Computed values

## SrSnS2(010) surface (P2_1/m), 10.4 Å thin film
vdW-DF2 results
remark: doubtful: it includes the strain energy of another functional's geometry
surface formation energy: 0.6 J/m2

## InMnF3(100) surface (Ama2), 6.1 Å thin film
HSE06 hybrid DFT results
remark: not the ground state
magnetic moment: 1.0 Bohr magnetons per atom

## Pt2Te3 (R-3m), Ga on the Pt site (Ga_Pt) (next to 6 Te), x_Ga = 25%
r2SCAN meta-GGA results
average DOS within approximately ±0.4 eV of the Fermi level: 0.426 states/eV per atom

## Hf5Co4Pd(110) surface (P4/mmm), 8.8 Å thin film
r2SCAN meta-GGA results
work function Φ: 4.0 eV

## Sc4RuCu2Ga(10-10) surface (R-3m), 3.9 Å thin film
DFT (PBEsol) results
average DOS within approximately ±0.2 eV of the Fermi level: 0.889 states/eV per atom

## Pt6Ge3Si (C2/m)
OFR2 results
average DOS within approximately ±0.4 eV of the Fermi level: 0.359 states/eV per atom

## SiO2 (Pnnm), N substituting for O (site 1 of 3), 3.12% N
DFT-LDA results
cell spin magnetic moment: 1 μ_B
maximum local spin moment: 0.281 μ_B

## HgZn2Te3(010) surface (Cc), 19.8 Å thin film
DFT (PBEsol) results
conduction band minimum below the vacuum level: 4.1 eV

## HfPtS2Se2 (P-3m1), Br substituting for Se, 1 in 8
DFT-LDA results
remark: doubtful
cell spin magnetic moment: 0.000 μ_B
maximum local spin moment: 0.000 μ_B

## Y3Sc7 (C2/m), (010) surface, 9.4 Å film
r²SCAN+rVV10 results
work function Φ: 2.9 eV

## HfZrCTe (P-3m1)
OFR2 results
average DOS within approximately ±0.4 eV of the Fermi level: 0.264 states/eV per atom

## ordered Sn0.25Ge0.75(100) surface (P2/m), H-terminated 13.6 Å slab
HSE06 hybrid DFT results
remark: doubtful: this k-mesh is coarse for a metal
ionisation energy: 4.6 eV